Computed values

## RaMg2Se3 [Immm]
r²SCAN+rVV10 results
electron m* (∥ a): 0.35 m0
m_e*[001]: 0.41 m0
effective mass of electrons along the crystallographic b axis: 0.55 m0

## Cs₂SnTeS₂ [No. 12]
r²SCAN+rVV10 results
conduction-band effective mass at 14° from the c axis: 0.47 m0
effective mass of electrons along the crystallographic b axis: 0.82 m0
m_e* at 14° from the (100) plane normal: 1.7 m0

## C13H12ClN3O3 [Cc]
r²SCAN+rVV10 results
effective mass of electrons along the crystallographic b axis: 4.1 m0

## LaTmS₃ [No. 62]
r2SCAN results
effective mass of electrons along the crystallographic b axis: 0.38 m0
electron m* (∥ a): 0.53 m0
m_e*[001]: 0.56 m0

## C₁₈H₃₄MnN₄O₁₄ [No. 2]
r²SCAN+rVV10 results
conduction-band effective mass at 7° from [11̄0]: 3.9 m0
conduction-band effective mass at 20° from [110]: 8.4 m0

## Tl₃ThCl₇ [No. 8]
r²SCAN+rVV10 results
conduction-band effective mass at 4° from the c axis: 2.7 m0
m_e* at 4° from the (100) plane normal: 7.6 m0
effective mass of electrons along the crystallographic b axis: 7.9 m0

## K2Te4O9 [P21/c]
r2SCAN results
effective mass of electrons in the [101] direction: 1.1 m0
effective mass of electrons along the crystallographic b axis: 1.6 m0
conduction-band effective mass at 3° from [101̄]: 8.2 m0

## RbKSnBr₄ [No. 107]
r²SCAN+rVV10 results
electron effective mass in the ab plane: 0.18 m0
m_e*[001]: 8.2 m0

## K₂Cd₃O₄ [No. 15]
r2SCAN results
conduction-band effective mass at 22° from the c axis: 0.32 m0
effective mass of electrons along the crystallographic b axis: 0.33 m0
conduction-band effective mass at 15° from [101]: 0.34 m0

## cesium hexafluoroiodate(V) [No. 148]
r2SCAN results
electron effective mass in the ab plane: 3.5 m0
m_e*[001]: 3.8 m0

## KVO3 [Pbcm]
r2SCAN results
m_e*[001]: 2.2 m0
effective mass of electrons along the crystallographic b axis: 14 m0
electron m* (∥ a): 19 m0

## Ag₄BrCl₂F [No. 31]
r²SCAN+rVV10 results
electron m* (∥ a): 0.30 m0
m_e*[001]: 0.36 m0
effective mass of electrons along the crystallographic b axis: 0.46 m0

## C₅H₆AgNO₃ [No. 4]
r²SCAN+rVV10 results
m_e* at 15° from the (100) plane normal: 2.5 m0
effective mass of electrons along the crystallographic b axis: 2.8 m0
conduction-band effective mass at 15° from the c axis: 3.7 m0

## As₂TeSe₂ [No. 160]
r²SCAN+rVV10 results
electron effective mass in the ab plane: 0.11 m0
m_e*[001]: 0.41 m0

## KMn₄(PO₄)₃ [No. 62]
r²SCAN+U results
electron m* (∥ a): 0.51 m0
effective mass of electrons along the crystallographic b axis: 0.53 m0
m_e*[001]: 0.56 m0

## RbH₂SI [No. 51]
r²SCAN+rVV10 results
electron m* (∥ a): 0.40 m0
m_e*[001]: 0.42 m0
effective mass of electrons along the crystallographic b axis: 0.56 m0

## Cs₅AuPoO₂ [No. 123]
r²SCAN+rVV10 results
electron effective mass in the ab plane: 1.2 m0
m_e*[001]: 0.67 m0

## perovskite GdCoO₃
r²SCAN+U results
m_e*[001]: 0.75 m0
electron m* (∥ a): 0.93 m0
effective mass of electrons along the crystallographic b axis: 4.8 m0

## lithium thiocyanate [No. 62]
r2SCAN results
m_e*[001]: 1.4 m0
effective mass of electrons along the crystallographic b axis: 2.0 m0
electron m* (∥ a): 3.0 m0

## Na₅LuW₄O₁₆ [No. 88]
r2SCAN results
electron effective mass in the ab plane: 3.4 m0
m_e*[001]: 7.2 m0

## NaGaCl₂F₂ [No. 63]
r2SCAN results
electron m* (∥ a): 0.48 m0
effective mass of electrons along the crystallographic b axis: 0.55 m0
m_e*[001]: 0.81 m0

## tungsten trioxide [No. 193]
r2SCAN results
electron effective mass in the ab plane: 0.74 m0
m_e*[001]: 0.21 m0
experiment: WO3 (P21/c): electron mass = 0.9 m_e (298 K, approximate value)

## PmCuPBr [No. 166]
r²SCAN+rVV10 results
electron effective mass in the ab plane: 0.59 m0
m_e*[001]: 1.4 m0

## Zn₂NBr [No. 33]
r2SCAN results
effective mass of electrons along the crystallographic b axis: 0.24 m0
m_e*[001]: 0.24 m0
electron m* (∥ a): 0.26 m0